{"formula": "polar orthorhombic (Pca21) HfO2 with Lu on 6.25% of the cation sites and Nb on 6.25% of the cation sites", "case": "stress-free, one quasi-random Hf28Lu2Nb2O64 cell, uniform polarization reversal with oxygen crossing the cation planes, through Pbcm", "xc": "HSE06 on r2SCAN+rVV10 geometries", "remark": "not checked against measurements", "transition-state energy for polarization switching, relative to the initial polar state [meV per formula unit]": 188.3}